Simulation summary

Compound  Space group  Functional  Energy of mixing from PbZn3TeSe3 and PbZn3TeS3 in the Pm structure [meV/atom]  Hole mass (harmonic mean over directions) [m_e]
PbZn3TeSe2S  Pm  LDA  -8.792  0.673